DFT results

Compound & Space group & Functional & Result \\
\hline
Ruddlesden-Popper distrontium titanate(001) surface & I4/mmm & r2SCAN & ionisation energy 4.18 eV \\
La$_2$YScO$_6$ & P2$_1$/c & r2SCAN & ρ$_{calc}$ 5.88 g/cm3; decomposition energy ΔE$_d$ (compound minus competing phases) 24 meV atom⁻¹; E$_{coh}$ per atom 7.09 eV/atom \\